LAK on r2SCAN geometries run on gallium zinc oxide (amorphous, 5 Ga per 1 Zn), O atom (bonded to 3 Ga; 2.90 Å from the defect) at interstitial H (charge -1; as a hydroxyl; nearest metals Zn at 2.3 Å, Ga at 2.3 Å, Ga at 2.4 Å, Ga at 2.7 Å and Ga at 3.0 Å) (remark: such values missed their lab check; a learned potential made the glass; metals trap two of the electrons; includes a lasting rearrangement of the glass) finished: quadrupole coupling C_Q of ¹⁷O = 5.65 MHz
DFT-r2SCAN run on indium zinc oxide (amorphous, 1 In per 2 Zn), O atom (bonded to 1 In and 3 Zn; 2.82 Å from the defect) at an O vacancy holding one H (charge +1; as H on metal; the missing O was bonded to 2 In and 2 Zn; nearest metals Zn at 1.9 Å, In at 2.0 Å, Zn at 2.3 Å, In at 2.4 Å and Zn at 3.3 Å) (remark: such values missed their lab check; a learned potential made the glass) finished: quadrupole coupling C_Q of ¹⁷O = 1.56 MHz, field-gradient asymmetry η = 0.80
DFT-r2SCAN run on gallium zinc oxide (amorphous, 2 Ga per 1 Zn), O atom (bonded to 2 Ga and 1 Zn; 3.11 Å from the defect) at an O vacancy holding one H (charge -1; as H on metal; the missing O was bonded to 2 Ga and 1 Zn; nearest metals Zn at 1.8 Å, Ga at 1.8 Å, Ga at 2.4 Å, Ga at 3.0 Å and Ga at 3.2 Å) (remark: such values missed their lab check; a learned potential made the glass; it may ionize in a larger cell; metals trap two of the electrons) finished: quadrupole coupling C_Q of ¹⁷O = -4.42 MHz, field-gradient asymmetry η = 0.83
DFT-r2SCAN run on amorphous InGaZnO_x (In/Ga/Zn molar ratio 1/4/1), O atom (neighbours Ga at 1.84 Å (which has 4 O), Ga at 1.89 Å (5 O), Ga at 2.22 Å (5 O); 3.43 Å from the defect) at an O vacancy (charge 0; the missing O was bonded to 3 Ga; nearest metals Ga at 1.5 Å, Ga at 1.6 Å, Ga at 2.6 Å, Ga at 3.5 Å and Zn at 3.5 Å) (remark: such values missed their lab check; a learned potential made the glass) finished: quadrupole coupling C_Q of ¹⁷O = 5.09 MHz, field-gradient asymmetry η = 0.60
HSE06 on r2SCAN geometries run on amorphous InGaZnO_x (In/Ga/Zn molar ratio 1/2/1), O atom (bonded to 1 Ga and 2 Zn; 3.28 Å from the defect) at an O vacancy holding one H (charge +1; as H on metal; the missing O was bonded to 1 In and 2 Ga; nearest metals Ga at 1.7 Å, In at 2.7 Å, Ga at 2.9 Å, Ga at 3.0 Å and Zn at 3.1 Å) (remark: such values missed their lab check; a learned potential made the glass) finished: quadrupole coupling C_Q of ¹⁷O = 5.41 MHz
HSE06 on r2SCAN geometries run on indium gallium oxide (amorphous, 1 In per 2 Ga), O atom (bonded to 3 Ga; 2.37 Å from the defect) at an O vacancy holding one H (charge -1; as H on metal; the missing O was bonded to 1 In and 3 Ga; nearest metals Ga at 1.4 Å, Ga at 2.0 Å, Ga at 2.3 Å, In at 3.1 Å and Ga at 3.3 Å) (remark: such values missed their lab check; a learned potential made the glass; metals trap two of the electrons, and in HSE06 such forms are almost never as stable as charge +1) finished: quadrupole coupling C_Q of ¹⁷O = 5.56 MHz
LAK on r2SCAN geometries run on amorphous Ga-Zn oxide (Ga:Zn = 1:2), O atom (bonded to 1 Ga and 3 Zn; 3.06 Å from the defect) at an O vacancy holding one H (charge -1; as H on metal; the missing O was bonded to 1 Ga and 2 Zn; nearest metals Zn at 1.3 Å, Zn at 2.0 Å, Ga at 2.7 Å, Ga at 3.2 Å and Ga at 3.4 Å) (remark: such values missed their lab check; a learned potential made the glass; metals trap two of the electrons, and in HSE06 such forms are almost never as stable as charge +1; the sign means little, as η is near 1) finished: quadrupole coupling C_Q of ¹⁷O = 1.12 MHz
HSE06 on r2SCAN geometries run on Ga2O3 in the amorphous phase, O atom (bonded to 3 Ga; 3.24 Å from the defect) at an O vacancy (charge +2; the missing O was bonded to 3 Ga; nearest metals Ga at 2.4 Å, Ga at 2.7 Å, Ga at 2.8 Å, Ga at 3.0 Å and Ga at 3.0 Å) (remark: such values missed their lab check; a learned potential made the glass) finished: quadrupole coupling C_Q of ¹⁷O = 6.86 MHz
LAK on r2SCAN geometries run on indium zinc oxide (amorphous, 1 In per 1 Zn), O atom (bonded to 3 In and 1 Zn; 2.87 Å from the defect) at an O vacancy holding one H (charge +1; as H on metal; the missing O was bonded to 3 In and 1 Zn; nearest metals Zn at 1.8 Å, In at 2.2 Å, In at 2.3 Å, In at 2.8 Å and In at 2.9 Å) (remark: such values missed their lab check; a learned potential made the glass) finished: quadrupole coupling C_Q of ¹⁷O = 1.00 MHz
LAK on r2SCAN geometries run on amorphous InGaZnO_x (In/Ga/Zn molar ratio 3/2/1), O atom (bonded to 3 In and 1 Ga; 3.38 Å from the defect) at an O vacancy holding one H (charge +1; as H on metal; the missing O was bonded to 1 In, 1 Ga and 1 Zn; nearest metals Ga at 1.8 Å, Zn at 1.9 Å, In at 2.3 Å, Ga at 3.2 Å and Ga at 3.5 Å) (remark: such values missed their lab check; a learned potential made the glass) finished: quadrupole coupling C_Q of ¹⁷O = 2.55 MHz
DFT-r2SCAN run on indium gallium oxide (amorphous, 3 In per 1 Ga), O atom (bonded to 2 In and 1 Ga at 1.86 to 2.20 Å), defect-free, quenched sample 7 (remark: such values missed their lab check; a learned potential made the glass) finished: quadrupole coupling C_Q of ¹⁷O = 5.47 MHz, field-gradient asymmetry η = 0.39
LAK on r2SCAN geometries run on gallium zinc oxide (amorphous, 1 Ga per 1 Zn), O atom (neighbours Ga at 1.79 Å (which has 4 O), Zn at 1.92 Å (4 O), Zn at 1.97 Å (4 O); 2.52 Å from the defect) at an O vacancy holding one H (charge -1; as H on metal; the missing O was bonded to 2 Ga and 1 Zn; nearest metals Ga at 1.2 Å, Ga at 1.8 Å, Zn at 2.1 Å, Ga at 3.4 Å and Ga at 3.7 Å) (remark: such values missed their lab check; a learned potential made the glass; metals trap two of the electrons; the sign means little, as η is near 1) finished: quadrupole coupling C_Q of ¹⁷O = -6.04 MHz, field-gradient asymmetry η = 0.95
LAK on r2SCAN geometries run on amorphous InGaZnO_x (In/Ga/Zn molar ratio 2/3/1), O atom (bonded to 2 Ga and 1 Zn; 3.31 Å from the defect) at an O vacancy (charge +2; the missing O was bonded to 2 Ga and 1 Zn; nearest metals Zn at 2.2 Å, In at 2.5 Å, Ga at 2.7 Å, Ga at 3.0 Å and Zn at 3.2 Å) (remark: such values missed their lab check; a learned potential made the glass) finished: quadrupole coupling C_Q of ¹⁷O = 5.36 MHz
LAK on r2SCAN geometries run on amorphous InGaZnO_x (In/Ga/Zn molar ratio 5/1/3), O atom (bonded to 2 In and 1 Zn; 2.89 Å from the defect) at an O vacancy with one H 2.5 Å away (charge -1; as H on metal; the missing O was bonded to 3 In and 1 Zn; the metals nearest to the vacant site are In at 1.6 Å, In at 1.8 Å, Zn at 2.7 Å, In at 2.7 Å and In at 3.3 Å) (remark: such values missed their lab check; a learned potential made the glass; metals trap two of the electrons, and in HSE06 such forms are almost never as stable as charge +1) finished: quadrupole coupling C_Q of ¹⁷O = 4.80 MHz
DFT-r2SCAN run on amorphous InGaZnO_x (In/Ga/Zn molar ratio 3/1/2), O atom (bonded to 2 In and 1 Zn; 2.80 Å from the defect) at an O vacancy holding one H (charge -1; as H on metal; the missing O was bonded to 1 In and 3 Zn; nearest metals Zn at 1.7 Å, Zn at 1.9 Å, In at 2.0 Å, Zn at 2.1 Å and Zn at 3.3 Å) (remark: such values missed their lab check; a learned potential made the glass; it may ionize in a larger cell; metals trap two of the electrons, and in HSE06 such forms are almost never as stable as charge +1) finished: quadrupole coupling C_Q of ¹⁷O = 4.96 MHz, field-gradient asymmetry η = 0.29
DFT-r2SCAN run on indium zinc oxide (amorphous, 2 In per 1 Zn), O atom (bonded to 3 In; 3.87 Å from the defect) at interstitial H (charge -1; as H on metal; nearest metals In at 1.8 Å, In at 1.9 Å, In at 3.0 Å, In at 3.4 Å and Zn at 3.7 Å) (remark: such values missed their lab check; a learned potential made the glass; usually not the lowest form at this charge; includes a lasting rearrangement of the glass) finished: quadrupole coupling C_Q of ¹⁷O = 3.68 MHz, field-gradient asymmetry η = 0.70
DFT-r2SCAN run on indium gallium oxide (amorphous, 2 In per 1 Ga), O atom (bonded to 3 In and 1 Ga at 1.83 to 2.36 Å), defect-free, quenched sample 7 (remark: such values missed their lab check; a learned potential made the glass) finished: quadrupole coupling C_Q of ¹⁷O = 4.20 MHz, field-gradient asymmetry η = 0.86
DFT-r2SCAN run on indium zinc oxide (amorphous, 1 In per 5 Zn), O atom (bonded to 4 Zn; 2.47 Å from the defect) at interstitial H (charge -1; as H on metal; nearest metals Zn at 1.7 Å, Zn at 1.7 Å, Zn at 1.7 Å, Zn at 3.3 Å and Zn at 3.4 Å) (remark: such values missed their lab check; a learned potential made the glass; usually not the lowest form at this charge) finished: quadrupole coupling C_Q of ¹⁷O = 1.89 MHz, field-gradient asymmetry η = 0.34
LAK on r2SCAN geometries run on amorphous InGaZnO4 with a low mass density of 4.75 g cm⁻³, O atom (bonded to 1 In, 1 Ga and 1 Zn; 3.29 Å from the defect) at an O vacancy (charge 0; the missing O was bonded to 2 In and 1 Ga; nearest metals In at 1.5 Å, Ga at 1.7 Å, Zn at 2.5 Å, In at 2.7 Å and Ga at 3.0 Å) (remark: such values missed their lab check; a learned potential made the glass; includes a lasting rearrangement of the glass) finished: quadrupole coupling C_Q of ¹⁷O = 4.49 MHz
DFT-r2SCAN run on In2O3 in the amorphous phase, O atom (bonded to 4 In; 2.72 Å from the defect) at interstitial H (charge -1; as a hydroxyl; nearest metals In at 2.4 Å, In at 2.6 Å, In at 2.6 Å, In at 2.9 Å and In at 2.9 Å) (remark: such values missed their lab check; a learned potential made the glass; it may ionize in a larger cell; metals trap two of the electrons, and in HSE06 such forms are almost never as stable as charge +1; includes a lasting rearrangement of the glass) finished: quadrupole coupling C_Q of ¹⁷O = 2.71 MHz, field-gradient asymmetry η = 0.69
HSE06 on r2SCAN geometries run on amorphous InGaZnO_x (In/Ga/Zn molar ratio 1/1/4), O atom (bonded to 2 In, 1 Ga and 1 Zn; 2.96 Å from the defect) at an O vacancy holding two H (charge +2; as one H on metal and a hydroxyl; the missing O was bonded to 2 In and 2 Zn; nearest metals In at 1.9 Å, Zn at 2.1 Å, Zn at 2.2 Å, Ga at 3.1 Å and In at 3.2 Å) (remark: such values missed their lab check; a learned potential made the glass) finished: quadrupole coupling C_Q of ¹⁷O = -2.42 MHz
DFT-r2SCAN run on amorphous InGaZnO_x (In/Ga/Zn molar ratio 3/1/1), O atom (bonded to 3 In and 1 Zn; 3.02 Å from the defect) at an O vacancy holding one H (charge +1; as H on metal; the missing O was bonded to 2 In and 1 Ga; nearest metals Ga at 1.8 Å, In at 2.1 Å, In at 2.6 Å, In at 3.2 Å and In at 3.7 Å) (remark: such values missed their lab check; a learned potential made the glass) finished: quadrupole coupling C_Q of ¹⁷O = -3.92 MHz, field-gradient asymmetry η = 0.87
LAK on r2SCAN geometries run on amorphous InGaZnO_x (In/Ga/Zn molar ratio 2/1/2), O atom (bonded to 1 In, 1 Ga and 2 Zn; 3.75 Å from the defect) at an O vacancy (charge 0; the missing O was bonded to 2 In and 1 Zn; nearest metals In at 1.7 Å, In at 1.9 Å, Zn at 2.0 Å, Zn at 2.9 Å and Ga at 3.6 Å) (remark: such values missed their lab check; a learned potential made the glass) finished: quadrupole coupling C_Q of ¹⁷O = -1.23 MHz
LAK on r2SCAN geometries run on amorphous InGaZnO_x (In/Ga/Zn molar ratio 2/1/3), O atom (of a hydroxyl; neighbours Zn at 1.99 Å (which has 4 O), Zn at 2.02 Å (4 O), Zn at 2.02 Å (3 O); H at 1.001 Å; 1.0 Å from the defect) at interstitial H (charge -1; as a hydroxyl; nearest metals Zn at 2.1 Å, Zn at 2.3 Å, Zn at 2.4 Å, In at 2.5 Å and In at 2.7 Å) (remark: such values missed their lab check; a learned potential made the glass; the structure isn't a minimum in HSE06; metals trap two of the electrons, and in HSE06 such forms are almost never as stable as charge +1; includes a lasting rearrangement of the glass) finished: quadrupole coupling C_Q of ¹⁷O = -4.38 MHz, field-gradient asymmetry η = 0.25